DFT results

Co2NiGe2 (R3m)
functional: AM05
calculated VBM–CBM gap: 0.00 eV

CsHSe (P-1)
functional: AM05
calculated VBM–CBM gap: 2.74 eV